Computed values

We ran r²SCAN on the (110) surface of Ba5Ir2O10 (space group C2221) (ending in half a plane of Ba4O2 over O, from the bulk band edges) and found that its EA is 3.2 eV. We ran r²SCAN on the (001) facet of BaTi2O5 (space group C2) (terminated by a half-occupied layer of Ba over O, from the bulk band edges) and found that its EA is 2.0 eV. We ran r²SCAN on the (001) facet of MgSn2O3 (space group Pnma) (terminated by Sn over O, from the bulk band edges) and found that its EA is 3.4 eV. We ran HSE06 on the (010) facet of Li2Mn(SO4)2 (space group P21/c) (terminated by O (out of LiO2) over SO, LiO (out of LiO2) and O, from the bulk band edges) and found that its EA is 2.4 eV.